Computed values

We ran transition-state theory on r2SCAN+rVV10 on the reaction O-[C4H12NSi]* + MoOCl4 → O-MoCl4(O[C4H12NSi])* at a full inhibitor layer of bis(dimethylamino)dimethylsilane (bound by SiMe2(NMe2)2 + H* → SiC4H12N* + C2H7N; 1.8 per nm²) on non-crystalline Al2O3 with 7.2 surface OH groups per square nanometer (1.11 nm² cell, gas at 10 Pa) (remark: not checked against measurements; from a constrained structure, not a true saddle; one patch of a glass that a learned potential made; the product can fall back, so it assumes a further step that takes 1 s; the slab has a lower form; with estimated vibrations) and found that its log10 of the net rate per site in s⁻¹, ignoring competing reactions (250 °C) is -8.5, its log10 of the net rate per site in s⁻¹, ignoring competing reactions (400 °C) is -7.7 and its log10 of the net rate per site in s⁻¹, ignoring competing reactions (550 °C) is -8.8.
When the reaction [C2H3O2]* + MoCp2H2 → H* + [C2H3O2]MoH(C5H5)2* (MoCp2H2 = bis(cyclopentadienyl)dihydridomolybdenum) at a full inhibitor layer of acetic acid (bound by AcOH → C2H3O2* + ½ H2; 5.6 per nm²), less one molecule per cell, on bare TiN(100) (1.78 nm² cell, gas at 10 Pa) is calculated with transition-state theory on r2SCAN+rVV10 (remark: not checked against measurements; a spectator ligand has slipped on or left its metal; from a constrained structure, not a true saddle; the constraint may raise the top; the product can fall back, so it assumes a further step that takes 1 s; with estimated vibrations), the log10 of the net rate per site in s⁻¹, ignoring competing reactions (150 °C) is -31.1, the log10 of the net rate per site in s⁻¹, ignoring competing reactions (250 °C) is -27.5 and the log10 of the net rate per site in s⁻¹, ignoring competing reactions (350 °C) is -25.3.
We ran transition-state theory on rev-vdW-DF2//r2SCAN+rVV10 on the reaction N-H* + Ti(NMe2)4 → N-Ti(NMe2)3* + HNMe2 (Ti(NMe2)4 = tetrakis(dimethylamido)titanium) at a full inhibitor layer of acetylacetone (enol) (bound by Hacac + NH2* → C5H7O2* + NH3; 3.4 per nm²), less one molecule per cell, on a-Si3N4 with an areal density of 4.3 per nm² for NH2 and 4.3 per nm² for NH (1.16 nm² cell, gas at 10 Pa) (remark: not checked against measurements; a higher saddle may lie on the way; from a constrained structure, not a true saddle; its edge-sharing tetrahedra may be unusually reactive; one patch of a glass that a learned potential made; the slab has a lower form; with estimated vibrations) and found that its log10 of the net rate per site in s⁻¹, ignoring competing reactions (150 °C) is -31.1, its log10 of the net rate per site in s⁻¹, ignoring competing reactions (250 °C) is -25.9 and its log10 of the net rate per site in s⁻¹, ignoring competing reactions (350 °C) is -22.4.
We ran transition-state theory on optB88-vdW//r2SCAN+rVV10 on the reaction HfCpCl3 → C5H4Cl3Hf* + H* (by C-H scission; HfCpCl3 = trichloro(cyclopentadienyl)hafnium) at a full inhibitor layer of acetic acid (bound by AcOH → C2H3O2* + ½ H2; 7.4 per nm²), less one molecule per cell, on clean tungsten (110) surface (1.48 nm² cell, gas at 10 Pa) (remark: not checked against measurements; from a constrained structure, not a true saddle; the final products' energy is unknown; with estimated vibrations) and found that its log10 of the net rate per site in s⁻¹, ignoring competing reactions (150 °C) is -42.6, its log10 of the net rate per site in s⁻¹, ignoring competing reactions (250 °C) is -34.8 and its log10 of the net rate per site in s⁻¹, ignoring competing reactions (350 °C) is -29.5.
When the reaction Mo(NMe2)4 → Mo(NMe2)3* + NMe2* (Mo(NMe2)4 = tetrakis(dimethylamido)molybdenum) at a full inhibitor layer of (dimethylamino)trimethylsilane (bound by SiMe3(NMe2) → SiC5H14N* + ½ H2; 2.0 per nm²), less one molecule per cell, on bare Mo(110) (1.54 nm² cell, gas at 10 Pa) is calculated with transition-state theory on r2SCAN+rVV10 (remark: not checked against measurements; with estimated vibrations), the log10 of the net rate per site in s⁻¹, ignoring competing reactions (150 °C) is 4.2, the log10 of the net rate per site in s⁻¹, ignoring competing reactions (250 °C) is 4.1 and the log10 of the net rate per site in s⁻¹, ignoring competing reactions (350 °C) is 4.0.
When the reaction Si2H6 → SiH2(SiH3)* + H* (opening one of the surface's Si-O bonds) on amorphous SiO2 after drying, with exposed, strained Si and a free OH coverage of 1.4 per nm² (1.45 nm² cell, gas at 10 Pa) is calculated with transition-state theory on r2SCAN+rVV10 (remark: this method missed its lab check on sticking probabilities; a lower, reacted state exists; one patch of a glass that a learned potential made; the product can fall back, so it assumes a further step that takes 1 s; the slab has a lower form), the log10 of the net rate per site in s⁻¹, ignoring competing reactions (150 °C) is -0.1, the log10 of the net rate per site in s⁻¹, ignoring competing reactions (250 °C) is -0.3, the log10 of the net rate per site in s⁻¹, ignoring competing reactions (350 °C) is -0.5 and the log10 of the net rate per site in s⁻¹, ignoring competing reactions (450 °C) is -1.8.
We ran transition-state theory on r2SCAN+rVV10 on the reaction HfCl4 → HfCl3* + Cl* at a full inhibitor layer of trichloro(propyl)silane (bound by Si(nPr)Cl3 → SiC3H7Cl2* + Cl*; 2.0 per nm²), less one molecule per cell, on clean copper (111) surface (1.48 nm² cell, gas at 10 Pa) (remark: not checked against measurements; the product can fall back, so it assumes a further step that takes 1 s; with estimated vibrations) and found that its log10 of the net rate per site in s⁻¹, ignoring competing reactions (150 °C) is -0.5, its log10 of the net rate per site in s⁻¹, ignoring competing reactions (250 °C) is -0.3 and its log10 of the net rate per site in s⁻¹, ignoring competing reactions (350 °C) is -1.1.
When the reaction [CO2]H* + RuO4 → [CO2]ORuO2(OH)* at a full inhibitor layer of HCOOH (bound by HCOOH → CHO2* + ½ H2; 7.6 per nm²) on bare Ru(0001) (1.57 nm² cell, gas at 10 Pa) is calculated with transition-state theory on rev-vdW-DF2//r2SCAN+rVV10 (remark: not checked against measurements; with estimated vibrations), the log10 of the net rate per site in s⁻¹, ignoring competing reactions (150 °C) is -0.1, the log10 of the net rate per site in s⁻¹, ignoring competing reactions (250 °C) is 0.0 and the log10 of the net rate per site in s⁻¹, ignoring competing reactions (350 °C) is 0.0.
When the reaction C4H9S* + H2O → BuSH + OH* at a full inhibitor layer of butanethiol (bound by BuSH + OH* → C4H9S* + H2O; 3.3 per nm²) on amorphous HfO2 with 6.7 OH per nm² (1.19 nm² cell, gas at 10 Pa) is calculated with transition-state theory on HSE06-D3(BJ)//r2SCAN+rVV10 (remark: r2SCAN+rVV10 missed its lab check on layers' densities and losses; an upper limit; from a constrained structure, not a true saddle; one patch of a glass that a learned potential made; with estimated vibrations), the log10 of the net rate per site in s⁻¹, ignoring competing reactions (150 °C) is -2.4, the log10 of the net rate per site in s⁻¹, ignoring competing reactions (250 °C) is -1.3, the log10 of the net rate per site in s⁻¹, ignoring competing reactions (350 °C) is -0.6 and the log10 of the net rate per site in s⁻¹, ignoring competing reactions (450 °C) is 0.0.
When the reaction O-H* + MoCp2H2 → O-MoH(C5H5)2* + H2 (MoCp2H2 = bis(cyclopentadienyl)dihydridomolybdenum) on hydroxylated m-ZrO2(-111) surface (4.5 bridging OH/nm²) (1.33 nm² cell, gas at 10 Pa) is calculated with transition-state theory on optB88-vdW//r2SCAN+rVV10 (remark: r2SCAN+rVV10 missed its lab check on sticking probabilities; includes a rearrangement of the surface; with estimated vibrations), the log10 of the net rate per site in s⁻¹, ignoring competing reactions (150 °C) is -10.5, the log10 of the net rate per site in s⁻¹, ignoring competing reactions (250 °C) is -8.7, the log10 of the net rate per site in s⁻¹, ignoring competing reactions (350 °C) is -7.4 and the log10 of the net rate per site in s⁻¹, ignoring competing reactions (450 °C) is -6.4.
When the reaction HfI4 → HfI3* + I* on amorphous MoO3 with an OH density of 4.1 nm⁻², as a model of native Mo oxide (1.46 nm² cell, gas at 10 Pa) is calculated with transition-state theory on optB88-vdW//r2SCAN+rVV10 (remark: r2SCAN+rVV10 missed its lab check on sticking probabilities; a higher saddle may lie on the way; includes a rearrangement of the surface; no saddle was found; one patch of a glass that a learned potential made; the path is probably at a poor site; the product can fall back, so it assumes a further step that takes 1 s), the log10 of the net rate per site in s⁻¹, ignoring competing reactions (150 °C) is -1.2, the log10 of the net rate per site in s⁻¹, ignoring competing reactions (250 °C) is -1.6, the log10 of the net rate per site in s⁻¹, ignoring competing reactions (350 °C) is -3.6 and the log10 of the net rate per site in s⁻¹, ignoring competing reactions (450 °C) is -5.0.
We ran transition-state theory on r2SCAN+rVV10 on the reaction HfCp2Me2 → Hf(C5H5)2Me* + Me* (HfCp2Me2 = bis(cyclopentadienyl)dimethylhafnium) on non-crystalline TiO2 with 4.1 surface OH groups per square nanometer (1.46 nm² cell, gas at 10 Pa) (remark: this method missed its lab check on sticking probabilities; a lower path may exist; one patch of a glass that a learned potential made; the product can fall back, so it assumes a further step that takes 1 s; with estimated vibrations) and found that its log10 of the net rate per site in s⁻¹, ignoring competing reactions (150 °C) is 0.1, its log10 of the net rate per site in s⁻¹, ignoring competing reactions (250 °C) is -3.0, its log10 of the net rate per site in s⁻¹, ignoring competing reactions (350 °C) is -5.1 and its log10 of the net rate per site in s⁻¹, ignoring competing reactions (450 °C) is -6.6.
When the reaction Ru(tmm)(CO)3 → Ru(tmm)(CO)2* + CO* (Ru(tmm)(CO)3 = tricarbonyl(trimethylenemethane)ruthenium) at a full inhibitor layer of acetylacetone (enol) (bound by Hacac → C5H7O2* + ½ H2; 2.7 per nm²) on clean cobalt (0001) surface (1.47 nm² cell, gas at 10 Pa) is calculated with transition-state theory on r2SCAN+rVV10 (remark: not checked against measurements; from a constrained structure, not a true saddle; the inhibitors move aside, over an unknown barrier; the product can fall back, so it assumes a further step that takes 1 s; with estimated vibrations), the log10 of the net rate per site in s⁻¹, ignoring competing reactions (150 °C) is -15.6, the log10 of the net rate per site in s⁻¹, ignoring competing reactions (250 °C) is -13.1 and the log10 of the net rate per site in s⁻¹, ignoring competing reactions (350 °C) is -13.2.
When the reaction O-H* + MoCl5 → O-MoCl4* + HCl at a full inhibitor layer of aniline (bound by aniline + OH* → C6H6N* + H2O; 4.2 per nm²) on Cu2O(100) with a bridging OH density of 5.6 nm⁻², as a model of the native oxide on Cu (1.43 nm² cell, gas at 10 Pa) is calculated with transition-state theory on rev-vdW-DF2//r2SCAN+rVV10 (remark: not checked against measurements; the adsorbed precursor is ionized, so this holds only at about one per cell; with estimated vibrations), the log10 of the net rate per site in s⁻¹, ignoring competing reactions (250 °C) is -15.2, the log10 of the net rate per site in s⁻¹, ignoring competing reactions (400 °C) is -11.8 and the log10 of the net rate per site in s⁻¹, ignoring competing reactions (550 °C) is -9.6.